First-principles data

Within PBE0-D3(BJ)//ωB97X-D3(BJ), gaseous BMe2Ph (name: dimethyl(phenyl)borane) (remark: not checked against measurements) is found to have an IE_v of 9.10 eV and an adiabatic ionization energy (AIE) of 8.62 eV.
gaseous Ti(MeCp)H3 (name: trihydrido(methylcyclopentadienyl)titanium) was studied in B2GP-PLYP-D3(BJ)//ωB97X-D3(BJ) (remark: not checked against measurements), where its IE_v equals 9.43 eV, its adiabatic ionisation potential (AIP) for forming the rearranged cation equals 7.85 eV, its vertical electron affinity (VEA) equals 0.47 eV, its adiabatic electron affinity EA_ad equals 0.92 eV and its vertical detachment energy of the anion equals 1.19 eV.
Within r²SCAN-D4//ωB97X-D3(BJ), gaseous CoH(cod) (name: (1,5-cyclooctadiene)hydridocobalt) (remark: not checked against measurements; a ground state's spin is unsure) is found to have an IE_v of 6.74 eV, an adiabatic ionisation potential (AIP) for forming the rearranged cation of 6.28 eV and an adiabatic electron affinity EA_ad of 0.82 eV.
Within r²SCAN-D4//ωB97X-D3(BJ), gaseous PtCl2(cod) (name: dichloro(1,5-cyclooctadiene)platinum) (remark: not checked against measurements) is found to have an IE_v of 8.53 eV, an adiabatic ionization energy (AIE) of 8.62 eV, a vertical electron affinity (VEA) of 0.43 eV, an adiabatic electron affinity EA_ad of 1.18 eV and a vertical detachment energy of the anion of 1.85 eV.
Within B2GP-PLYP-D3(BJ)//ωB97X-D3(BJ), gaseous TePhCl (name: chloro(phenyl)tellurium) (remark: not checked against measurements) is found to have an IE_v of 8.12 eV, an adiabatic ionization energy (AIE) of 7.90 eV, a vertical electron affinity (VEA) of 0.63 eV and an adiabatic electron affinity EA_ad of 1.68 eV.
Within r²SCAN-D4//ωB97X-D3(BJ), gaseous SbCl3(PMe3) (name: trichloro(trimethylphosphine)antimony) (remark: not checked against measurements) is found to have an IE_v of 8.63 eV, an adiabatic ionisation potential (AIP) for forming the cation as weakly bound fragments of 7.67 eV, an adiabatic electron affinity EA_ad of 1.44 eV and a vertical detachment energy of the anion of 2.44 eV.
Within CCSD(T)//ωB97X-D3(BJ), gaseous ZnEt(iPr) (name: ethyl(isopropyl)zinc) is found to have an IE_v of 8.43 eV.
Within B2GP-PLYP-D3(BJ)//ωB97X-D3(BJ), gaseous Cr(CO)5(CNMe) (name: pentacarbonyl(methyl isocyanide)chromium) (remark: the double hybrid and the other functionals disagree) is found to have an IE_v of 8.49 eV.
Within B2GP-PLYP-D3(BJ)//ωB97X-D3(BJ), gaseous Cu(acac)(NMe3) (name: (acetylacetonato)(trimethylamine)copper) (remark: not checked against measurements; the double hybrid and the other functionals disagree) is found to have an IE_v of 7.49 eV and an adiabatic ionization energy (AIE) of 6.97 eV.
Within PBE0-D3(BJ)//ωB97X-D3(BJ), gaseous Cu(acac)(py) (name: (acetylacetonato)(pyridine)copper) (remark: not checked against measurements; the double hybrid and the other functionals disagree) is found to have an IE_v of 6.51 eV and an adiabatic ionization energy (AIE) of 6.11 eV.
Within r²SCAN-D4//ωB97X-D3(BJ), gaseous MnCp(CO)2(N2) (name: dicarbonyl(cyclopentadienyl)(dinitrogen)manganese) (remark: not checked against measurements) is found to have an IE_v of 7.63 eV and an E(neutral) − E(anion) at the optimised anion geometry (weakly bound fragments) of 1.84 eV.
gaseous SiMe3(iBu) (name: isobutyltrimethylsilane) was studied in CCSD(T)//ωB97X-D3(BJ) (remark: not checked against measurements), where its IE_v equals 9.89 eV and its adiabatic ionization energy (AIE) equals 8.85 eV.
Within CCSD(T)//ωB97X-D3(BJ), gaseous IrS3 (name: iridium trisulfide) (remark: not checked against measurements; this method's vertical and adiabatic electronic energies are in an impossible order, so at least one is poor) is found to have an IE_v of 8.38 eV.